First-principles data

amorphous InGaZnO4 of low density (5.24 g/cm³), O atom (of a hydroxyl; neighbours In at 2.22 Å (which has 5 O), In at 2.25 Å (6 O), In at 2.30 Å (5 O); H at 0.969 Å; 0.97 Å from the defect) at interstitial H (charge +1; as a hydroxyl; nearest metals In at 2.6 Å, In at 2.7 Å, In at 2.7 Å, Zn at 2.7 Å and Zn at 3.6 Å)
functional: HSE06 on r2SCAN geometries
remark: such values missed their lab check; a learned potential made the glass
NQCC C_Q for ¹⁷O: -6.27 MHz
ηQ: 0.46